Calculated properties

non-crystalline SiO₂ bearing 4.1 fluorine atoms per nm², etch step (*O)3SiF + ClF3(g) → (*O)2SiF2 + *OClF2 (ClF3 breaking the Si-O back bond), Si site with initial bond lengths Si-F 1.56 Å and Si-O 1.61, 1.62, 1.64 Å, breaking the 1.64 Å bond, 1.45 nm² cell
functional: HSE06-D3(BJ)//r2SCAN+rVV10
remark: r2SCAN+rVV10 missed its lab check on barriers; a lower path may exist; one patch of a glass that a learned potential made; one site of one small amorphous model; the surface is metastable, as it has a lower form
barrier height ΔE‡ above the adsorbed pre-reaction complex: 1.01 eV
ETS (relative to separated reactants): 0.63 eV
energy barrier for the reverse reaction: 1.83 eV
overall activation barrier ΔE‡ (largest uphill difference between any state and a subsequent one): 1.01 eV